Within r2SCAN+rVV10, C30H24Cl6N4O8Zn2 (P-1, triclinic) is found to have an electron effective mass for density of states calculations of 9.9 m₀, an effective conduction band density of states (300 K) of 7.8e+20 cm^-3, a ΔE to next CB of 0.95 eV, a hole mass of 40 m₀, a m_dh* of 12 m₀ and a valence-band effective DOS at 300 K of 1e+21 cm^-3. C4H6O2S4 (P-1) was studied in r2SCAN+rVV10, where its electron effective mass for density of states calculations equals 4.4 m₀, its effective conduction band density of states (300 K) equals 2.3e+20 cm^-3, its ΔE to next CB equals 0.03 eV, its hole mass equals 2.9 m₀, its m_dh* equals 4.0 m₀ and its valence-band effective DOS at 300 K equals 2e+20 cm^-3. Within DFT-r2SCAN, Rb2NbI6O18 (R-3, rhombohedral) is found to have an electron effective mass for density of states calculations of 1.8 m₀, an effective conduction band density of states (300 K) of 6.3e+19 cm^-3, a separation between the lowest conduction band and the next one of the same spin of 0.08 eV, an energy separation to the opposite-spin conduction band minimum of 0.21 eV, a hole mass of 25 m₀ and a m_dh* of 8.0 m₀. Within DFT-r2SCAN, PaRaO3 (Pnma, orthorhombic) is found to have an electron effective mass for density of states calculations of 0.36 m₀, an effective conduction band density of states (300 K) of 5.4e+18 cm^-3, a separation between the lowest conduction band and the next one of the same spin of 0.27 eV, a m_dh* of 37 m₀, a valence-band effective DOS at 300 K of 5.7e+21 cm^-3 and a valence-band separation E_v1 − E_v2 within the VBM spin channel of 0.00 eV.